Computed values

formula  symmetry  theory  Allen–Dynes logarithmic average frequency [meV]  London penetration depth λ$_L$ in the clean limit [nm]  intrinsic coherence length ξ$_0$ [nm]  λ⟨ω²⟩ [meV²]
LiAuBi  No. 216  PBEsol  8.4  41  4237  90